Computed values

Task: estimate the r2SCAN+rVV10//rev-vdW-DF2 result for SiH3Cl* dissociating into SiH3* and Cl* on Ru/Si-terminated RuSi (CsCl type) (110) precovered with 3.1 PF3 per square nanometre (periodic surface cell of 0.97 square nanometres) (remark: the same calculation in rev-vdW-DF2 missed its lab check on clean surfaces' barriers; the barrier may be too high, as the path starts above the reactants' lowest state).
Answer: activation barrier for the back reaction starting from separately adsorbed products 0.71 eV, E_a,app (from the gas-phase reactant) -0.64 eV and transition-state destabilisation relative to the clean surface, both energies referenced to the gas (positive = less stable) 0.39 eV

Task: estimate the r2SCAN+rVV10//rev-vdW-DF2 result for dissociation of adsorbed SiH2I2 into SiHI2* and H* on Ni-terminated δ-Ni2Si(100) (lattice parameters b < a < c) bearing 5.7 I atoms per nm² (periodic surface cell of 1.05 square nanometres) (remark: the same calculation in rev-vdW-DF2 missed its lab check on clean surfaces' barriers).
Answer: activation barrier for the back reaction starting from separately adsorbed products 0.69 eV, E_a,app (from the gas-phase reactant) -0.92 eV and transition-state destabilisation relative to the clean surface, both energies referenced to the gas (positive = less stable) 1.84 eV

Task: estimate the RPBE//rev-vdW-DF2 result for the bond-breaking step CH3CH2OH* → CH2CH2OH* + hydrogen adatom on rhodium (111) with a preadsorbed CH2CHCH2 density of 3.0 nm⁻² (periodic surface cell of 1.01 square nanometres).
Answer: activation barrier for the back reaction starting from separately adsorbed products 0.73 eV

Task: estimate the RPBE//rev-vdW-DF2 result for the reaction SiH3Cl* → SiH2Cl* + H* on Ni/Si-terminated NiSi(111) precovered with 1.9 (Cp) per nm² (periodic surface cell of 1.54 square nanometres) (remark: the surface itself rearranges).
Answer: activation barrier for the back reaction starting from separately adsorbed products 1.54 eV and E_a,app (from the gas-phase reactant) 0.37 eV

Q: What does rev-vdW-DF2 give for the reaction Me-amd* → CH3NC(CH3)NCH2* + H* on Ru(10-15) precovered with 23.6 B per nm² (1.35 nm² cell, Me-amd: N,N'-dimethylacetamidinate) (remark: this method missed its lab check on clean surfaces' barriers; the surface itself rearranges; the barrier may be far too high, as the path may not begin at the reactant's lowest pose; the search may have missed a lower arrangement of the layer; the barrier may be too low, as DFT didn't follow the whole path)?
A: The activation barrier for the back reaction starting from separately adsorbed products is 2.19 eV.

Q: What does rev-vdW-DF2 give for the reaction Si3H8* → SiH3SiHSiH3* + H* on Si-terminated Mo3Si(110) precovered with 8.9 Cl per nm² (1.35 nm² cell) (remark: this method missed its lab check on clean surfaces' barriers; the layer rearranges into a higher form than its reference, and a lower one may exist; the saddle has no imaginary mode on a rigid slab; the barrier may be too low, as DFT didn't follow the whole path; the saddle is mainly another motion than the bond's breaking)?
A: The activation barrier for the back reaction starting from separately adsorbed products is 1.82 eV.

Q: What does optB88-vdW//rev-vdW-DF2 give for the elementary step AlH(CH3)2* → AlH(CH3)* + CH3* on NiAl(110) (Al/Ni termination) precovered with 7.5 Cl per nm² (periodic surface cell of 0.94 square nanometres) (remark: the same calculation in rev-vdW-DF2 missed its lab check on clean surfaces' barriers)?
A: The activation barrier for the back reaction starting from separately adsorbed products is 0.77 eV, the E_a,app (from the gas-phase reactant) is -1.27 eV and the transition-state destabilisation relative to the clean surface, both energies referenced to the gas (positive = less stable) is 0.02 eV.

Task: estimate the rev-vdW-DF2 result for the reaction H2* → 2 H* on Si-terminated PtSi(011) (axes b < a < c) precovered with 15.8 Si per nm² (periodic surface cell of 1.58 square nanometres) (remark: this method missed its lab check on clean surfaces' barriers; the surface itself rearranges; the layer rearranges into a lower form than its reference; an adsorbed state may be short-lived; the search may have missed a lower arrangement of the layer).
Answer: activation barrier for the back reaction starting from separately adsorbed products 1.88 eV

Task: estimate the r2SCAN+rVV10//rev-vdW-DF2 result for the surface reaction CH4* → CH3* + H* over Si-terminated NbSi2(10-12) with a preadsorbed CH3 density of 7.8 per nm² (periodic surface cell of 1.53 square nanometres) (remark: the same calculation in rev-vdW-DF2 missed its lab check on clean surfaces' barriers; the surface itself rearranges; the layer rearranges into a higher form than its reference, and a lower one may exist; may include a further rebuilding of the surface).
Answer: activation barrier for the back reaction starting from separately adsorbed products 0.84 eV

Q: What does r2SCAN+rVV10//rev-vdW-DF2 give for the surface reaction SiH2I2* → SiHI2* + H* on CoSi (100), Co/Si-terminated, carrying 1.9 EtCp per nm² beforehand (periodic surface cell of 1.56 square nanometres) (remark: the same calculation in rev-vdW-DF2 missed its lab check on clean surfaces' barriers; the slab's lower magnetic state isn't used)?
A: The activation barrier for the back reaction starting from separately adsorbed products is 0.19 eV and the E_a,app (from the gas-phase reactant) is -2.31 eV.

Task: estimate the optB88-vdW//rev-vdW-DF2 result for the elementary step HCHO* → CH2* + O* on Ir(111) precovered with 1.9 cyclopentadienyl groups per nm² (periodic surface cell of 1.61 square nanometres) (remark: the same calculation in rev-vdW-DF2 missed its lab check on clean surfaces' barriers; an adsorbed state may be short-lived; the layer has a lower arrangement that the search missed).
Answer: activation barrier for the back reaction starting from separately adsorbed products 1.10 eV

Q: What does RPBE//rev-vdW-DF2 give for the decomposition of SiH2I2* into SiHI2* and H* over Si-terminated C54 TiSi2(111) with CH3CH(CH3)O preadsorbed at 4.4 × 10¹⁴ cm⁻² (periodic surface cell of 1.36 square nanometres) (remark: the surface itself rearranges; the layer rearranges into a higher form than its reference, and a lower one may exist; the layer has a lower arrangement that the search missed; counts from the reactant's rearranged layer; the top may be too high, as its layer is in a higher form than the reactant's; the search may have missed a lower arrangement of the layer)?
A: The activation barrier for the back reaction starting from separately adsorbed products is 1.19 eV.

Q: What does optB88-vdW//rev-vdW-DF2 give for the splitting of surface-bound SiH2I2 into adsorbed SiH2I and one iodine adatom on the silicon-terminated (111) face of NiSi2 precovered with 15.6 nickel atoms per square nanometer (periodic surface cell of 1.15 square nanometres) (remark: the same calculation in rev-vdW-DF2 missed its lab check on clean surfaces' barriers)?
A: The activation barrier for the back reaction starting from separately adsorbed products is 0.73 eV and the E_a,app (from the gas-phase reactant) is -2.34 eV.

Task: estimate the RPBE//rev-vdW-DF2 result for the reaction SiH3Cl* → SiH3* + Cl* on Si-terminated IrSi(011) (axes b < a < c) precovered with 8.9 Cl per nm² (1.57 nm² cell) (remark: the layer rearranges into a higher form than its reference, and a lower one may exist).
Answer: activation barrier for the back reaction starting from separately adsorbed products 2.10 eV and E_a,app (from the gas-phase reactant) 3.02 eV

Q: What does optB88-vdW//rev-vdW-DF2 give for the reaction SiH2Cl2* → SiHCl2* + H* on Si-terminated CoSi2(111) precovered with 2.7 Me-amd per nm² (1.49 nm² cell, Me-amd: N,N'-dimethylacetamidinate) (remark: the same calculation in rev-vdW-DF2 missed its lab check on clean surfaces' barriers; the layer rearranges into a lower form than its reference; the layer has a lower arrangement that the search missed)?
A: The activation barrier for the back reaction starting from separately adsorbed products is 0.75 eV.

Q: What does optB88-vdW//rev-vdW-DF2 give for SiCl3OH* splitting into SiCl3* and OH* on the (112) facet of tetragonal WSi2, Si-terminated, with 12.9 O per nm² preadsorbed (periodic surface cell of 1.24 square nanometres) (remark: the same calculation in rev-vdW-DF2 missed its lab check on clean surfaces' barriers; the surface itself rearranges; the layer rearranges into a higher form than its reference, and a lower one may exist; may include a further rebuilding of the surface; only an estimate, as no saddle converged)?
A: The activation barrier for the back reaction starting from separately adsorbed products is 1.98 eV.